With ωB97M-V/SMD//B3LYP-D4, we obtain for the wet-etch step in which liquid water breaks the Si-C bond of Si(OH)$_3$-C(SiH$_3$)$_3$ (cluster model for SiC or SiCO) (in neat water with 3 additional explicit waters, direct route without adduct formation) (remark: this method missed its lab check) an effective activation Gibbs energy at 25 °C (maximum rise above the lowest preceding minimum, reactants included) of 126.4 kJ mol⁻¹ and a log₁₀(k$_{TST}$/s⁻¹) per bond (pure H₂O, 25 °C) of -9.4.

Calculations on the reaction CH3C(O)CHCCHC* + O* → CH2C(O)CHCCHC* + OH* on the Ir(111) surface with r²SCAN+rVV10//rev-vdW-DF2 (remark: not checked against measurements) yield a reaction energy E$_{rxn}$, non-interacting separate adsorbates of -0.01 eV.

With HSE06 ΔSCF on r²SCAN+rVV10 geometries, we obtain for an O atom (in C2H7HfO3; bonded to H and Hf) of the adsorbed product of the step O-Hf(OMe)3* + H2O → O-Hf(OH)(OMe)2* + MeOH (earlier: Hf(OMe)4 monomer binds at O-H and loses OMe as MeOH) on hydroxylated monoclinic HfO2(-111), with 2.3 terminal OH and 2.3 bridging OH per nm² (coverage 0.76 per nm²) (remark: its lab check passed, but had no case like this; the product may have lower forms) an O 1s core ionization energy (relative to the vacuum level of the surface with no adsorbate, calibrated using one experimental peak) of 537.00 eV and an O 1s core-level shift with respect to the substrate line of 1.80 eV.

With PBE0-D3(BJ)//ωB97X-D3(BJ), we obtain for the gas-phase ligand exchange Si(CH3)3(N(CH3)2) + AlCl3 → SiCl(CH3)3 + Al(N(CH3)2)Cl2 (remark: not checked against measurements) a Δ$_r$H(298 K) of -7.1 kJ mol⁻¹.

Calculations on a Se-vacancy complex (Se$_{Si}$–V$_{Si}$) in diamond cubic Si (spin magnetic moments of 1 and 2 μB in charge states +1 and 0, respectively) with HISS (remark: the spin is unsure; such values missed their lab check) yield a lattice relaxation energy in charge state +1, starting from the relaxed structure of charge state 0 of 0.18 eV, a Huang–Rhys factor S for relaxation in charge state +1 from the geometry of charge state 0 of 13, an energy of the effective phonon mode at charge +1, 1D configuration coordinate for the +1/0 transition of 14 meV, a lattice relaxation energy in charge state 0, starting from the relaxed structure of charge state +1 of 0.30 eV, a Huang–Rhys factor S for relaxation in charge state 0 from the geometry of charge state +1 of 20 and an energy of the effective phonon mode at charge 0, 1D configuration coordinate for the +1/0 transition of 15 meV.

With rev-vdW-DF2//PBE0-D3(BJ), we obtain for the gas-phase reaction SiH(CH3)3 → SiH(CH3)2 + CH3 (remark: not checked against measurements) a Δ$_r$H(298 K) of 366.3 kJ mol⁻¹.

With r²SCAN+rVV10, we obtain for SiCl$_4$/β-Si$_3$N$_4$(0001) with 6.0 F nm⁻² and 6.0 NH nm⁻² (molecularly adsorbed at 0.67 per nm²) a net atoms-in-molecules (Bader) charge on the adsorbate of 0.03 e and a vacuum-level change caused by the adsorbate of -0.06 eV.

Calculations on Mg on C's site in C (Fd-3m) (charge 0, spin 1, about C3v symmetry, nucleus: C with 4 C at 1.48 to 1.56 Å, 1.48 Å from the atom with the most spin, mean of 3 alike) with PBEsol on HSE06 geometries (remark: not a gapped ground state in this method) yield an isotropic ¹³C hyperfine coupling constant of -4.93 MHz, an axial component b of the carbon-13 hyperfine tensor (A∥ = a + 2b) of 0.96 MHz and a ∫(ρ↑ − ρ↓) dV over the atom's Voronoi cell of 0.010 electrons.

With scalar-relativistic r²SCAN, we obtain for the Al–Pd pair (neutral atoms, isolated) (lowest potential curve found, separated-atom asymptote set to zero) (remark: not checked against measurements) an interatomic potential at 1.1 Å of 58.85 eV, an interatomic potential at 1.2 Å of 35.44 eV, an interatomic potential at 1.3 Å of 20.93 eV, an interatomic potential at 1.4 Å of 11.82 eV, an interatomic potential at 1.5 Å of 6.033 eV and an interatomic potential at 1.6 Å of 2.323 eV.

With LAK ΔSCF on r²SCAN geometries, we obtain for a Zn atom (neighbours O at 1.90, 1.92, 1.96 and 2.09 Å; nearest metal Ga at 2.99 Å) in amorphous In-Ga-Zn oxide (In:Ga:Zn = 2:3:1) (defect-free, quenched sample 1) (remark: not checked against measurements; a learned potential made the glass) an E$_B$(Zn 2p) − ⟨E$_B$(Zn 2p, defect-free film)⟩ of 0.14 eV.

With r²SCAN-D4//ωB97X-D3(BJ), we obtain for the pre-reactive complex for gas-phase ligand exchange between ReF$_6$ and Al(CH$_3$)$_3$ to form Re(CH$_3$)F$_5$ and Al(CH$_3$)$_2$F (multiplicity: doublet) (remark: not checked against measurements; strong spin-orbit coupling is left out) an enthalpy relative to the separated reactants at 298 K of -34.9 kJ mol⁻¹.

With r2SCAN meta-GGA, we obtain for a Ga atom (bonded to 4 O; 3.78 Å from the defect) at an O vacancy holding one H (charge +1; as H on metal; the missing O was bonded to 3 In; nearest metals In at 2.0 Å, In at 2.2 Å, In at 2.5 Å, Ga at 3.4 Å and In at 3.4 Å) in amorphous In-Ga-O with In:Ga = 1:1 (remark: such values missed their lab check; a learned potential made the glass) a ⁷¹Ga QCC (C_Q) of 33.6 MHz and an EFG asymmetry parameter η of 0.39.

Calculations on an O atom (neighbours Ga at 1.92 Å (which has 3 O), Zn at 1.93 Å (3 O), Zn at 1.94 Å (4 O), Zn at 2.08 Å (4 O); 2.83 Å from the defect) at an O vacancy (charge 0; the missing O was bonded to 2 Ga and 1 Zn; nearest metals Ga at 1.5 Å, Ga at 1.6 Å, Zn at 1.9 Å, Zn at 3.1 Å and Ga at 3.7 Å) in InGaZnO$_4$ (amorphous, low density, 5.24 g/cm³) with r2SCAN meta-GGA (remark: such values missed their lab check; a learned potential made the glass) yield an oxygen-17 quadrupolar coupling C_Q of 2.72 MHz and an EFG asymmetry parameter η of 0.75.

With optB88-vdW//rev-vdW-DF2, we obtain for O atom transfer from adsorbed MoOBr$_2$ to the Si-terminated Mo$_3$Si(110) surface, leaving MoBr$_2$* (remark: the same calculation in rev-vdW-DF2 missed its lab check) an E$_a$ from the adsorbed reactant of 0.56 eV.

Calculations on Ni substituting for one Ir atom at a depth of 4.4 Å in Al/Ir-terminated IrAl(110) with r²SCAN+rVV10 on rescaled rev-vdW-DF2 geometries (remark: the same calculation in rev-vdW-DF2 missed its lab check on pure metals) yield a Ni-for-Ir replacement energy (reference states: ferromagnetic solid for Ni, elemental solid for Ir) of 0.97 eV.

With r2SCAN meta-GGA, we obtain for an In atom (bonded to 5 O and 1 H; to 6 O without the defect; 2.18 Å from the defect) at an O vacancy holding one H (charge +1; as H on metal; the missing O was bonded to 3 In; nearest metals In at 2.0 Å, In at 2.2 Å, In at 2.5 Å, In at 3.2 Å and In at 3.7 Å) in non-crystalline In$_2$O$_3$ (remark: such values missed their lab check, which had only other elements; a learned potential made the glass) a ¹¹⁵In NMR quadrupolar coupling parameter C_Q of -174 MHz and an EFG asymmetry parameter η of 0.50.